* Ga4Se3S (space group P6_3mc, hexagonal), -2.4% uniaxial strain along [1-100]: rev-vdW-DF2 directionally averaged hole effective mass (harmonic mean) 0.268 m_e, E_strained − E_unstrained 4.059 meV per atom, stress along the uniaxial loading direction (positive for tension) -2.171 GPa